First-principles data

baddeleyite-type HfO2, Sc–Ti complex (ScHf–TiHf), charge 0, spin 1/2, about C1 symmetry, nucleus: O with 2 Hf at 2.04 to 2.05 Å and 1 Sc at 2.12 Å, 2.7 Å from the atom with the most spin
functional: DFT-HSE06
remark: a lower, rearranged state exists
isotropic ¹⁷O hyperfine coupling a: -7.61 MHz
axial ¹⁷O hyperfine coupling b (A∥ = a + 2b): -8.91 MHz
quadrupole coupling eQVzz/h of ¹⁷O: 1.06 MHz
field-gradient asymmetry η: 0.43
net spin on the atom (in its Voronoi cell): 0.051 electrons
net s spin on the atom (in its PAW sphere): 0.001 electrons